Computed values

PBE0@PBE run on GaS (P63mc) finished: calculated E_g = 2.89 eV; vs observed: GaS (P63/mmc): band gap = 2.5 eV
vdW-DF2 run on Ag2NiGeO4 (Pmm2) finished: calculated E_g = 0.00 eV
DFT-PBE run on KScZr2O6 (Pmm2) finished: calculated E_g = 3.68 eV
DFT-PBEsol run on Rb2AuAlF6 (Fm-3m) finished: calculated E_g = 1.23 eV
DFT-PBE run on K2NiF4-type Ba2SnO4, -1.2% biaxial strain parallel to (001) finished: calculated E_g = 2.64 eV
DFT-HSE06 run on ordered ZrS1.5Se0.5, isolated sheet finished: calculated E_g = 1.48 eV
vdW-DF-cx run on W2MoC2Si (Amm2), [001]–[010] shear strain: +6.75% finished: calculated E_g = 0.00 eV
HSE06@PBE run on Li5AgCl6 (P-3m1), -4.5% uniaxial deformation along [1-100] finished: calculated E_g = 4.97 eV
DFT-PBEsol run on PdCo3 (R-3m) finished: calculated E_g = 0.00 eV
B3LYP run on I-AuBr (I41/amd), [001]–[100] shear strain: +3.6% finished: calculated E_g = 3.02 eV
DFT-r2SCAN run on Hf2Zr2C3N (R-3m) finished: calculated E_g = 0.00 eV
rev-vdW-DF2 run on Hf2ZrNbTe8 (P-3m1) finished: calculated E_g = 0.00 eV